{"formula": "Fe7Pd6", "sg": "Pbam, #55", "xc": "DFT-r2SCAN", "average volume per atom [A^3/atom]": 13.5}
{"formula": "Rb2CaCd2S4", "sg": "C2/m", "xc": "r2SCAN+rVV10", "electron mass parallel to the b-axis [m_0]": 0.28, "conduction-band effective mass along a [m_0]": 0.29, "electron effective mass perpendicular to the ab plane [m_0]": 0.38}